First-principles data

Compound & Space group & Case & Functional & Remark & Result & experiment \\
\hline
Ba₃Sr & No. 63 & - & r2SCAN meta-GGA & - & average DOS within approximately ±0.2 eV of the Fermi level 1.252 states/eV per atom & - \\
ZnGaSnSb₃ (1 0 0) & No. 44 & 8.8 Å thin film & rev-vdW-DF2 & doubtful: it includes the strain energy of another functional's geometry & surface energy σ 0.6 J/m^2 & - \\
Hf₂CoSi₂ (0 1 0) & No. 12 & 3.8 Å thin film & r2SCAN meta-GGA & - & average DOS within approximately ±0.2 eV of the Fermi level 0.792 states/eV per atom & - \\
Heusler YPd₂Sn (1 1 0) & - & 7.1 Å thin film & DFT (PBEsol) & - & calculated band gap Eg 0.0 eV & bulk YPd2Sn (D0_3 (BiF3 type), Fm-3m): band gap 0 eV (a metal, no gap) \\
CoAg₄Cu₃ & No. 156 & Pd substituting for Ag (next to 9 Ag and 3 Cu), doped with 6.25% palladium & DFT (PBEsol) & - & cell parameter a 2.725 angstrom; cell parameter along the c axis 17.44 angstrom; mean dopant–neighbour distance over the 12 closest atoms 2.740 angstrom; change in cell volume per atom -0.430 % & - \\
Ta₃Mo₂ & No. 123 & - & DFT (PBEsol) & - & average DOS within approximately ±0.4 eV of the Fermi level 0.880 states/eV per atom & - \\
Sn₅S₆ & No. 12 & - & DFT (PBEsol) & - & mean atomic volume 25 Å³/atom & - \\
Hf₄AlC₃ & No. 194 & N substituting for C (site 1 of 2), doped with 4.17% nitrogen & r²SCAN-L & - & average DOS within approximately ±0.4 eV of the Fermi level 0.223 states/eV per atom & - \\
TiAgCu4 & F-43m & Au substituting for Cu, 1 in 16 & r2SCAN meta-GGA & - & cell parameter a 6.865 angstrom; mean dopant–neighbour distance over the 6 closest atoms 2.516 angstrom; change in cell volume per atom 2.474 % & - \\
orthorhombic Co₂Si & - & - & DFT-LDA & - & calculated band gap Eg 0.0 eV & band gap 0 eV (metallic, no gap) \\
Ge₃Si₅ & No. 115 & Al substituting for Si (next to 2 Ge and 2 Si), on 1 of 20 sublattice sites & PET-OMat-S (machine-learned potential) & - & substitutional energy 0.4 eV & - \\
BaZrSiO₅ & No. 15 & neutral Ba on the Zr site, 32-atom host supercell & r2SCAN meta-GGA & - & net spin magnetization integrated over the cell 2 μ_B; largest local spin magnetic moment μ_spin 0.561 μ_B & - \\
Si₇C & No. 8 & Ga substituting for C (site 2 of 2), on 1 of 4 sublattice sites & GFN1-xTB (tight binding) & - & average DOS within approximately ±0.4 eV of the Fermi level 0.242 states/eV per atom & - \\
FeAuZn & P4/nmm & (110) surface, 8.3 Å film & r2SCAN meta-GGA & - & average nearest-neighbor distance 2.528 angstrom; vertical distance between the film's topmost and bottommost nuclei 6.755 angstrom; shortest interatomic distance 2.379 angstrom & - \\
double perovskite Ba₂YSbO₆ & No. 225 & Bi substituting for Sb, on 1 of 4 sublattice sites & HSE06 hybrid DFT & - & calculated widest gap in the density of states around EF 3.922 eV; calculated energy gap between occupied and unoccupied states 3.922 eV & - \\
Sc₂Ni₃Sn₂ & No. 160 & neutral Ni vacancy (11-fold site), 28-atom host supercell & AM05 & - & average DOS within approximately ±0.4 eV of the Fermi level 0.658 states/eV per atom & - \\
WMoSSe₃ & No. 187 & Sb substituting for Mo, on 1 of 6 sublattice sites & HSE06 hybrid DFT & doubtful: a missing or small moment may come from starting with too little spin, or none & calculated energy gap between occupied and unoccupied states 0.000 eV; net spin magnetization integrated over the cell 0.000 μ_B; largest local spin magnetic moment μ_spin 0.000 μ_B & - \\
TaWMo & No. 107 & - & DFT-LDA & doubtful: it includes the strain energy of another functional's geometry & formation enthalpy -0.1 eV per atom & - \\
YNiSiN & - & (100) film, about 7 Å thick (on the ordered crystal's own axes) & HSE06 hybrid DFT & - & average DOS within approximately ±0.2 eV of the Fermi level 0.428 states/eV per atom & - \\
HgZnO₂ (1 1 0) & No. 122 & 8.8 Å thin film & r2SCAN meta-GGA & - & surface energy σ 0.6 J/m^2 & - \\
WTiMo₂S₈ & No. 44 & neutral S on the Mo site, 24-atom host supercell & rVV10 & - & average DOS within approximately ±0.4 eV of the Fermi level 0.439 states/eV per atom & - \\
GeSi₄ (0 0 1) & No. 141 & H-capped slab of thickness 20.5 Å & HSE06 hybrid DFT & - & E_vac − E_VBM 5.1 eV & - \\
YbF₃ & - & thin (010)-oriented layer, about 10 Å thick, with bromine in place of the outermost fluorine & r2SCAN meta-GGA & doubtful: so small a gap may close between the k-points; 4f levels left out & calculated band gap Eg 0.1 eV & - \\
WCr₂ (10-10) & No. 194 & 4.1 Å thin film & DFT (PBEsol) & - & calculated band gap Eg 0.0 eV & - \\
TaNb₃N₄ & No. 38 & neutral Ta on the Nb site (site 2 of 3), 24-atom host supercell & r2SCAN meta-GGA & - & average nearest-neighbor outward relaxation at the defect site -0.015 angstrom; maximum displacement of a host atom from its unrelaxed position 0.016 angstrom & - \\
Al₂PAs (11-20) & No. 166 & 5.4 Å thin film & r²SCAN+D4 & - & average DOS within approximately ±0.2 eV of the Fermi level 0.259 states/eV per atom & - \\
Pt3Ag5 & P4/mmm & Mg substituting for Ag (site 2 of 3), 1 in 20 & r²SCAN+SOC & - & average DOS within approximately ±0.4 eV of the Fermi level 0.641 states/eV per atom & - \\
AgCu₃ & No. 129 & - & EAM (force field) & - & softest optical mode frequency at q = 0 (negative if unstable) 59.78 cm⁻¹ & - \\
Zr₆CoIn₂ & No. 189 & Hf substituting for Zr (13-fold site), on 1 of 18 sublattice sites & r²SCAN+SOC & - & substitutional energy 0.2 eV & - \\
TaPtCuZn & No. 216 & - & DFT (PBEsol) & - & softest optical mode frequency at q = 0 (negative if unstable) 117.1 cm⁻¹ & - \\
CuInTe2 & I-42d & Hf substituting for In, 1 in 8 & PET-OMat-S (machine-learned potential) & - & substitutional energy 0.2 eV & - \\
La2Te5 & P21/m & - & HSE06+D3(BJ) & - & average DOS within approximately ±0.4 eV of the Fermi level 0.180 states/eV per atom & - \\